Simulation summary

Within HSE06 ΔSCF, an O atom (bonded to 2 Si at 1.61 to 1.62 Å with an angle of 156°; 3.1 Å from the defect's centre; 2.0 Å into the amorphous SiO2 from the interface at the C face (000-1) of 4H-SiC) at a C dangling bond (backed by three Si) with P in place of the C (charge 0; 0.3 Å into the 4H-SiC from the interface at the C face (000-1) of 4H-SiC) in a stack of SiO2/4H-SiC stack with (0001) and (000-1) interfaces (remark: atoms' shifts narrowly missed their lab check; one small model of the interface) is found to have an O 1s chemical shift relative to the same atom in the absence of the defect of -0.19 eV.

ZrO2:Ho (Pca2₁, 12.5% cation-site substitution, 3.12% of O sites vacant for charge balance) (relaxed lattice parameters and positions (zero stress), one Zr28Ho4O62 SQS, no configurational averaging) was studied in HSE06 (remark: a more distorted form of the stress-free polar phase is lower), where its εr^S (static, mean) equals 25.0, its static k value along the long a-axis at fixed strain equals 20.4, its static dielectric constant along b at fixed strain equals 25.2 and its static relative permittivity εr along the polar c-axis at constant strain equals 29.3.

an O vacancy near the interface of orthorhombic Hf0.5Zr0.5O2(100) on amorphous Al2O3 (1.3 Å into the amorphous Al2O3 from interface 1, at a site bonded to 3 Al, Fermi level at the VBM of orthorhombic Hf0.5Zr0.5O2, against O2 molecules) was studied in HSE06 (remark: one site in one model; includes a wider rearrangement of the stack; not converged with the cell's size; a lower structure may be missing; not checked against measurements), where its formation energy of the +2 charge state equals -1.29 eV.

Within B3LYP-D4/C-PCM with no outer waters, [Cr(C3H4N2)2(H2O)4]3+ in water (octahedral, quartet, ligand bound by 2 ring N, protonated at ring N ×2; ligand, in any protonation state: imidazole) is found to have a length of the bond between Cr and the ring N of the ligand of 2.010 angstrom, a shortest Cr–OH2 bond length of 2.008 angstrom and a largest Cr–Ow bond distance of 2.037 angstrom.

Within PBEsol on rescaled r2SCAN geometries, an interstitial Cl atom (Cl(i)) in RuO2 [P4_2/mnm, no. 136] (most stable configuration, Cl on the site of a displaced O atom, 3 Ru and 8 O neighboring Cl, host O left off lattice positions, Cl from HCl with H2 evolution) (remark: not checked against measurements; run without spin, though r2SCAN would give the crystal moments) is found to have a solution energy E_sol excluding zero-point energy of 5.91 eV and an impurity solution energy after r2SCAN zero-point correction of 5.93 eV.

Within r2SCAN+rVV10, Mg-doped m-HfO2 (space group P21/c), 3.12 cat.% Mg, with 1.56% compensating and 3.12% uncompensated vacancies on the O sites (relaxed lattice parameters and positions (zero stress), one Hf31MgO61 SQS, no configurational averaging) is found to have a cell angle beta of 99.2 deg and a volume per cation of 34.05 Å3.

F interstitial in amorphous In-Ga-Zn-O (In:Ga:Zn = 1:3:6) (mean value over the sites) was studied in HISS + transition-state theory with r2SCAN prefactors (remark: a learned potential made the glass; not checked against measurements; a lower hop is often missed; one hop doesn't show how mobile it is; leaves out hops that are too fast for the theory, which lowers the mean), where its log₁₀(k/s⁻¹) for the lowest-barrier F hop to another site, q = -1, 100 °C equals 0.2, its log₁₀(k/s⁻¹) for the lowest-barrier F hop to another site, q = -1, 250 °C equals 3.9 and its log₁₀(k/s⁻¹) for the lowest-barrier F hop to another site, q = -1, 400 °C equals 5.9.

Within harmonic transition-state theory on optB88-vdW//rev-vdW-DF2, the reaction Ru(acac)2(CO)2* → Ru(acac)2(CO)* + CO* on Ru(10-15) precovered with 4.1 CH3 per nm² (1.69 nm² cell, acac: acetylacetonate) (remark: the same calculation in rev-vdW-DF2 missed its lab check on clean surfaces' barriers; may be too fast, as any rise to the separated fragments isn't counted) is found to have a log10 of the rate constant of the forward reaction in s⁻¹ at 200 °C of 11.8, a log10 of the rate constant of the forward reaction in s⁻¹ at 300 °C of 12.0 and a log10 of the rate constant of the forward reaction in s⁻¹ at 400 °C of 12.2.

The band of the rock of CH2 bonded to Al and C (mixed with the Al-O stretch of OH bonded to Al and Hf; bend of OH bonded to Al and Hf; the higher in wavenumber of 2 such; one mode per cell) at the reacting site after the step O-H* + AlEt3 → O-AlEt2* + C2H6 on hydroxylated (-111) surface of monoclinic HfO2 with 2.3 terminal OH/nm² and 2.3 bridging OH/nm² (1.3 nm² surface cell) was studied in rev-vdW-DF2 (remark: not checked against measurements; the product may have lower forms), where its IR band intensity per simulation cell (electric field along the surface normal) equals 32 km/mol.

SiHCl2 adsorbed on Co/Si-terminated CoSi(100) precovered with 1.3 iPr-amd per nm² (1.56 nm² cell, iPr-amd: N,N'-diisopropylacetamidinate) was studied in optB88-vdW//rev-vdW-DF2 (remark: the same calculation in rev-vdW-DF2 missed its lab check on clean surfaces), where its formation energy relative to HCl(g), SiH4(g) and H2(g) equals -3.28 eV.

Within PBEsol, a defect pair of a missing W atom and a C-for-S substitution (v(W)–C(S)) in 2H-WS2 (2H polytype, at the measured lattice, charge -2, C1 symmetry, local vibrational mode: the 2nd highest of 4) is found to have a mode frequency (harmonic) of 736 cm^-1.

Within optB88-vdW//rev-vdW-DF2, the reaction Ti(N(CH3)2)3Cp(g) + (CH3)3CNH2(g) → TiN(s) + CpH(g) + CH3C(CH2)CH3(g) + 3 CH3NCH2(g) + 5/2 H2(g) (remark: this method missed its lab check, putting depositions too far uphill) is found to have a reaction energy from total electronic energies of 3.65 eV, a ΔG at 200 °C with each gas at 1 bar of -1.05 eV, a ΔG at 300 °C with each gas at 1 bar of -1.85 eV and a ΔG at 400 °C with each gas at 1 bar of -2.65 eV.

Within PBE0-D3(BJ)//ωB97X-D3(BJ), the gas-phase protolysis TaH3Cp2 + CH3SH → TaH2(CH3S)Cp2 + H2 (remark: the same calculation in ωB97M-V missed its lab check on activation energies) is found to have an enthalpy of activation at 298 K (singlet pathway, from separated reactants) of 111.7 kJ mol⁻¹.

Within r2SCAN ΔSCF on r2SCAN+rVV10 geometries, a C atom (bonded to H, 2 C and Hf; one of 10 alike) of intact adsorbed HfCp2Me2 on dried amorphous SiO2, with strained, exposed Si and 1.4 free OH per nm² (coverage 0.69 per nm²) (remark: its lab check passed, but had no case like this; one small patch, and a learned potential made the glass; the surface is metastable, as it has a lower form; partly dissociated, with a bond stretched by over 18%; at best metastable, as a reacted form is lower) is found to have a BE(C 1s) relative to E_vac of the surface prior to adsorption (single-line experimental calibration) of 291.45 eV.

Within r2SCAN, PtAl2 [Fm-3m, no. 225] (fluorite structure, equibiaxial tensile strain in the (100) plane, relaxed along the plane normal) is found to have a M_biaxial (small-strain limit) of 162 GPa.

A Zn atom (bonded to 4 O at 1.90 to 2.10 Å) in amorphous mixed oxide of indium, gallium and zinc in the atomic proportions 2:1:3 (pristine structure from quench run 4) was studied in LAK on r2SCAN geometries (remark: such values missed their lab check; a learned potential made the glass), where its ⁶⁷Zn C_Q equals -26.5 MHz.

Within r2SCAN+rVV10, a surface Ta atom (bonded to H and 10 Ta; level with the adsorbate-free surface's top heavy atom; one of 2 alike) beside reacted SiH(NMe2)3 (split into C6H18N3Si (on Ta) and H (on Ta)) on bare Ta(110) surface (adsorbate coverage of 0.81 per nm²) (remark: other products may be lower) is found to have a bonded Ta–H distance of 2.03 angstrom, a smallest bond length d(Ta–Ta) of 2.78 angstrom and a maximum Ta–Ta bond length of 3.32 angstrom.

Within r2SCAN, an AgScP2Se6 monolayer isostructural with monolayer CuInP2S6 (relaxed from a polar start, dipole pointing up) (remark: the same calculation in r2SCAN+rVV10 missed its lab check; it has no polar well) is found to have a z_cation − z_mid of -0.002 angstrom.

Within HSE06 on r2SCAN geometries, an O atom (bonded to 3 In and 1 Zn; 2.61 Å from the defect) at an O vacancy holding one H (charge -1; as H on metal; the missing O was bonded to 1 In and 3 Zn; nearest metals Zn at 2.2 Å, Zn at 2.2 Å, Zn at 2.2 Å, In at 2.3 Å and Zn at 2.7 Å) in amorphous indium-zinc oxide (1:1 In:Zn) (remark: such values missed their lab check; a learned potential made the glass; it may ionize in a larger cell; metals trap two of the electrons, and in HSE06 such forms are almost never as stable as charge +1) is found to have a ¹⁷O quadrupole coupling constant (C_Q) of 3.59 MHz.

Within PBEsol on HSE06 geometries, interstitial H (charge -1; 4.8 Å into the Al0.25Ga0.75N from the interface at the Ga face (0001) of GaN; nearest its centre are H at 0.0 Å, Al at 1.8 Å and Ga at 1.8 Å) in a stack of coherently strained Al0.25Ga0.75N on GaN(0001) (remark: atoms' shifts narrowly missed their lab check; one small model of the interface; the alloy is an ordered stand-in) is found to have an initial-state Al 2p binding energy shift due to the defect, for a single atom 1.8 Å from the defect centre of -0.51 eV, a change in Ga 2p binding energy on introducing the defect (initial-state model, 2-atom average at 1.8 Å from the defect centre) of -0.66 eV, a change in N 1s binding energy on introducing the defect (initial-state model, 2-atom average for the lower-valued of 2 kinds of site 2.3 Å from the defect centre) of -0.71 eV, a change in N 1s binding energy on introducing the defect (initial-state model, 3-atom average for the higher-valued of 2 kinds of site 2.3 Å from the defect centre) of -0.48 eV, an initial-state N 1s binding energy shift due to the defect, for a single atom 2.4 Å from the defect centre of -0.71 eV and a change in Ga 2p binding energy on introducing the defect (initial-state model, 2-atom average at 2.6 Å from the defect centre) of -0.32 eV.

Within r2SCAN, a Si dangling bond (backed by three Si, a model of the Pb1 centre) with added S near the interface of Si4O5N2 on Si(001) (distance from interface 2 into the Si: 1.1 Å) (remark: one site in one model; the site was built around H, so may be tight; a lower structure may be missing; the passivant also bonds to other atoms; not checked against measurements) is found to have a passivation reaction energy (negative if exothermic) exchanging atoms with orthorhombic S8 (Fermi level at mid-gap of Si) of 0.19 eV and a passivation energy E_pass (H2S in, H2 out, negative = exothermic) at midgap Fermi level of Si of 0.47 eV.

One triplet O2 molecule in amorphous-phase CaMgSi2O6 (at rest in the deepest energy well of a single cell, centered 2.45 Å from the closest atom of the undisturbed matrix, with a closest O–O contact of 2.63 Å) was studied in r2SCAN+rVV10 (remark: a learned potential made the glass; the search can miss sites where the gas takes an electron or reacts), where its highest harmonic normal-mode frequency of the gas species with the glass network fixed equals 1570 cm^-1, its 2nd highest harmonic eigenfrequency of the guest with the glass immobilised equals 240 cm^-1, its ω_harm of the guest (3rd highest mode, fixed host) equals 210 cm^-1, its 4th highest guest harmonic frequency in the frozen-host approximation equals 130 cm^-1, its 5th highest guest harmonic frequency in the frozen-host approximation equals 110 cm^-1 and its 6th highest guest harmonic frequency in the frozen-host approximation equals 90 cm^-1.

Within HSE06, a Mn-for-Al substitution (Mn(Al)) in YAl3N4 [Cm, no. 8] (chemically ordered alloy, 2a site, 4 N neighbors, mean bond length 1.95 Å) (remark: this method missed its lab check on levels) is found to have an emission FWHM at 300 K for electron capture in charge state 0 of 0.64 eV.

Within optB88-vdW//rev-vdW-DF2, AlBr adsorbed on Al-terminated D023-ZrAl3(110) (remark: the same calculation in rev-vdW-DF2 missed its lab check; some starts fell apart, so it may be short-lived) is found to have an E_ads (negative if bound) of -1.82 eV and a formation energy (reference species: Al(s), HBr(g), H2(g)) of -1.63 eV.